Simulation summary

At the HSE06 level, a F$_{C}$ center in 3C-CSi [F$\bar{4}$3m] (3C structure, defect charge +2, electron spin 1/2, nearly C3v-symmetric) (remark: probably depends on the cell's size) shows a N↑ − N↓ summed over all C atoms of 0.17 electrons, a N↑ − N↓ summed over all F atoms of 0.05 electrons and a N↑ − N↓ summed over all Si atoms of 0.78 electrons.

At the HSE06 level, the H$_{i}$-N$_{C}$ associate in diamond (C) (S = 1/2 center, net charge +1, symmetry ~C3v) shows a N↑ − N↓ summed over all C atoms of 0.64 electrons, a N↑ − N↓ summed over all H atoms of 0.13 electrons and a N↑ − N↓ summed over all N atoms of 0.23 electrons.